First-principles data

Sr-Mg-Cd-Al compound Sr2MgCdAl8 in Immm, no. 71 / PBEsol+D3(BJ) (remark: doubtful: it includes the strain energy of another functional's geometry) / energy of mixing from SrMgAl4 and SrCdAl4 in the P6/mmm structure 0.905 meV/atom